r²SCAN run on Nb3AuGa (P213), 197Au Mössbauer effect finished: ΔE_Q(Au) = -1.59 mm/s, V_zz(Au) = -14.9 ×10²¹ V/m², η_Q(Au) = 0.00